First-principles data

Fe$_{2}$TaSi (space group Fm-3m, cubic) by r2SCAN+rVV10 -> density 10.82 g/cm^3, decomposition energy ΔE$_{d}$ (compound minus competing phases) 99 meV/atom, cohesive energy of the solid 6.06 eV/atom, D(E$_{F}$) 0.26 per eV per atom
SrNd$_{2}$Cu$_{2}$O$_{6}$ (space group I4/mmm, tetragonal) by r2SCAN -> density 6.99 g/cm^3, decomposition energy ΔE$_{d}$ (compound minus competing phases) 26 meV/atom
Co5Ni2 (space group C2/m) by r2SCAN -> density 9.17 g/cm^3, decomposition energy ΔE$_{d}$ (compound minus competing phases) 24 meV/atom, cohesive energy of the solid 4.70 eV/atom, D(E$_{F}$) 0.79 per eV per atom
TiOs$_{3}$O$_{8}$ (space group P2, monoclinic) by PBEsol -> density 10.15 g/cm^3, decomposition energy ΔE$_{d}$ (compound minus competing phases) 23 meV/atom, D(E$_{F}$) 0.36 per eV per atom
CaAl$_{5}$P$_{3}$ (space group P2$_{1}$/c, monoclinic) by r2SCAN -> density 2.43 g/cm^3, decomposition energy ΔE$_{d}$ (compound minus competing phases) 75 meV/atom, cohesive energy of the solid 3.95 eV/atom, D(E$_{F}$) 0.15 per eV per atom
Zr$_{3}$Ti$_{2}$Mn$_{3}$ (space group C2, monoclinic), non-spin-polarized by r2SCAN -> density 6.78 g/cm^3, cohesive energy of the solid 4.44 eV/atom, D(E$_{F}$) 1.029 per eV per atom
FeScRuO$_{5}$ (space group Pmc2$_{1}$, orthorhombic) by r2SCAN+U -> density 5.37 g/cm^3, decomposition energy ΔE$_{d}$ (compound minus competing phases) 114 meV/atom
GaGe$_{3}$Sb (space group Imma, orthorhombic) by r2SCAN+rVV10 -> density 5.43 g/cm^3, D(E$_{F}$) 0.05 per eV per atom
Co$_{3}$In$_{2}$P$_{4}$ (space group Pm, monoclinic) by r2SCAN+rVV10 -> density 6.45 g/cm^3, decomposition energy ΔE$_{d}$ (compound minus competing phases) 63 meV/atom, cohesive energy of the solid 4.20 eV/atom, D(E$_{F}$) 0.34 per eV per atom
Ba$_{2}$GeSiP$_{4}$ (space group P2/c, monoclinic) by r2SCAN -> density 4.07 g/cm^3, decomposition energy ΔE$_{d}$ (compound minus competing phases) 27 meV/atom, cohesive energy of the solid 4.08 eV/atom
BiOS (space group P21/m) by r2SCAN+rVV10 -> density 7.30 g/cm^3, decomposition energy ΔE$_{d}$ (compound minus competing phases) 31 meV/atom, cohesive energy of the solid 3.80 eV/atom
Ba2CrRuO6 (space group No. 225) by r2SCAN -> density 6.93 g/cm^3, cohesive energy of the solid 5.47 eV/atom